PBE+D3(BJ) predicts that a Cl_S center (site 3 of 3) in ordered SnS1.5Se0.5 (P3m1) (1/12 substitution) has a theoretical occupied-unoccupied gap of 0.000 eV.
DFT-PBE gives a two-dimensional structure of BiSbSeS2 a ⟨d_NN⟩ of 2.728 Å, a thickness t measured between outermost atomic centres of 6.974 Å, a cell parameter a of 6.976 Å, a unit cell dimension b of 7.000 Å, an average bond length from S to its 3 closest atoms of 2.785 Å and an average bond length from Se to its 3 closest atoms of 2.899 Å.
DFT-PBE gives CaLaAlO4 (I4mm) a cell parameter a of 3.736 Å and a c-axis lattice parameter of 12.37 Å.
DFT (LDA) gives a 4H-SiC(10-10) slab (P6_3mc) (8.0 Å thick hydrogen-passivated film) an electron affinity (EA) of 2.49 eV.
DFT (LDA) gives Bi2MnSe2Te2 (R-3m) an electron effective mass of 0.69 m_0.
MACE-MPA-0 (machine-learned potential) predicts that KInGa2 (Fm-3m) has an E_form of 0.04 eV per atom.
DFT-r2SCAN gives the (110) surface of L10 AuCu (P4/mmm) (8.2 Å film) (remark: doubtful: it includes the strain energy of another functional's geometry) a surface energy per unit area of 1.31 J m⁻².
HSE06+D3(BJ)-ATM gives a (001) slab of tungsten molybdenum silicide W2MoSi6 (C222) (13.2 Å slab) a theoretical energy band gap of 0.00 eV.
PBE+D3 predicts that a neutral V_Al center (3-fold site) in Al3La3N2O6 (Cm) (simulation box of 28 atoms) has a theoretical widest band gap in the vicinity of the Fermi level of 2.346 eV and a theoretical occupied-unoccupied gap of 0.234 eV.
DFT-PBEsol gives a neutral V_Ge center (next to 4 Ge) in ordered Si0.125Ge0.875 (P-43m) (simulation box of 64 atoms) a theoretical occupied-unoccupied gap of 0.000 eV.
DFT-PBEsol predicts that the (110) surface of TaReS2Te2 (Imm2) (15.3 Å film) has a surface energy per unit area of 0.59 J m⁻².
DFT-PBE gives a neutral V_Mo center in MoNbCN (P3m1) (36-atom host supercell, chemical potentials taken from the elemental phases) a defect formation enthalpy ΔH_f of 2.77 eV.
PET-MAD-S 1.6+D3(BJ) (machine-learned potential) predicts that a sheet of ScCl3 (R-3) (3 layers) has an energy of cleavage of 0.20 J m⁻².
DFT-PBE predicts that a Cd_Al center (site 1 of 2) in gallium aluminum antimonide Ga2AlSb3 (P3m1) (1/6 substitution) has a cell parameter a of 4.386 Å, a c-axis lattice parameter of 21.80 Å, an avg. dopant–NN distance (4 neighbors) of 2.802 Å and a change in cell volume per atom of 0.704 %.
Experimentally, bulk KO4Cl (Pnma) has a band gap of 6.0 eV (approximate value). HSE06@PBE predicts that a KO4Cl(001) slab (Pnma) (10.9 Å slab) has a theoretical energy band gap of 7.64 eV.
RPBE predicts that a (100) slab of vanadium niobium oxide VNbO4 (I-4m2) (7.7 Å slab) has an electronic DOS in a window of about ±0.2 eV centered on the Fermi energy of 0.481 states/eV per atom, a spin polarization ratio near the Fermi energy of 91.22 % and a highest spin magnetic moment among all atomic sites of 1.781 μB.